DFT results

Tl3FeCl5 (I4/mcm) was studied in DFT (r2SCAN), where its highest magnetic moment on any atom equals 3.38 μB, its spontaneous magnetization equals 0.00 T and its magnetic energy difference ΔE = E_other − E_FM (lowest-energy other order) equals 0.0 meV per magnetic atom. Be2GaPTe2 (P3m1) was studied in DFT (r2SCAN), where its shear modulus G equals 47 GPa and its Young's modulus of elasticity equals 113 GPa. Within PBEsol+DMFT at 600 K with a fixed double counting, LaMnSi (P4/nmm) (double counting: fixed, kelvin: 600) is found to have a smaller of the magnetic-ion shares of the valence and conduction band edge states in DMFT, taken as 0 when no gap exists or a wide band sets it of 0.0 %. Cu2SiSe3 (Cc, no. 9) was studied in hybrid DFT (HSE06), where its computed E_gap equals 1.5 eV. VOF (Pna21) was studied in DFT (r2SCAN), where its computed E_gap equals 0.2 eV. Rb2MnBrCl4 (P4/mmm) was studied in r2SCAN+U+rVV10, where its E_f equals -1.7 eV per atom. Within DFT (r2SCAN), thallium bismuth cadmium oxide (TlBiCd2O6) (R3, no. 146) is found to have a volume per atom of 14 Å³/atom. Within r2SCAN+U, orthorhombic perovskite ScCrO3 is found to have a mass per unit volume of 4.83 g cm⁻³ and an energy relative to competing phases of 23 meV/atom. dysprosium selenide (Dy4Se7) (P-4m2, no. 115) was studied in DFT (r2SCAN), where its E_f equals -1.9 eV per atom. rubidium thorium chloride (Rb2ThCl6) (P-3m1, no. 164) was studied in r2SCAN0, where its net magnetic moment μ equals 0.0 μ_B/atom. Within r2SCAN+U, La4Co3O10 (I4/mmm) is found to have a volume per atom of 12 Å³/atom. lutetium indium selenide (LuInSe2) (R-3m, no. 166) was studied in hybrid DFT (HSE06), where its volume per atom equals 28 Å³/atom. Within DFT-PBE, rubidium sodium oxide (RbNa5O3) (P3m1, no. 156) is found to have a shear modulus G of 12.6 GPa and a Young's modulus of elasticity of 31 GPa. Within r2SCAN+U, iron chromium niobium oxide (Fe3Cr4Nb3O20) (Cmmm, no. 65) is found to have a net magnetic moment μ of 0.2 μ_B/atom. Rb2CoFeO4 (Pc) (transition: Curie) was studied in r2SCAN linear response, where its Curie-Weiss temperature from linear response equals -1284 K, its spin-wave bandwidth (linear response) equals 211 meV and its linear-response spin-wave stiffness constant equals 3148 meV Å². the Ba-Cu-Sn compound BaCuSn (P6_3/mmc, no. 194) was studied in DFT (r2SCAN), where its computed E_gap equals 0.0 eV. Cs2NaCeF6 (Fm-3m) was studied in r2SCAN+U, where its E_f equals -3.6 eV per atom. Within DFT (r2SCAN), sodium silver niobium oxide (Na2AgNbO2) (P-6m2, no. 187) is found to have a mass per unit volume of 5.54 g cm⁻³, an energy relative to competing phases of 77 meV/atom, an atomisation energy per atom of 4.44 eV per atom and a Fermi-level density of states of 0.10 per eV per atom. yttrium osmium rhodium boride (Y2Os2Rh3B4) (Fmmm, no. 69) was studied in DFT (r2SCAN), where its volume per atom equals 14 Å³/atom. Within r2SCAN+U, Cs2SrFeZr2F14 (Amm2, no. 38) is found to have an E_f of -3.7 eV per atom. Within DFT (r2SCAN), cesium iron arsenide (CsFe2As2) (I4/mmm, no. 139) is found to have a highest magnetic moment on any atom of 2.97 μB, a spontaneous magnetization of 0.00 T and a magnetic energy difference ΔE = E_other − E_FM (lowest-energy other order) of -418 meV per magnetic atom. Within DFT (r2SCAN), FeIr2B (Pnma) is found to have a volume per atom of 12 Å³/atom. Within DFT-PBE, magnesium vanadium hydride (MgVH4) (R-3m, no. 166) (spin polarisation off) is found to have a mass per unit volume of 3.06 g cm⁻³, an atomisation energy per atom of 2.79 eV per atom and a Fermi-level density of states of 0.48 per eV per atom. Within r2SCAN+U, calcium molybdenum fluoride (CaMoF6) (P-1, no. 2) is found to have a mass per unit volume of 3.03 g cm⁻³ and an energy relative to competing phases of -33 meV/atom.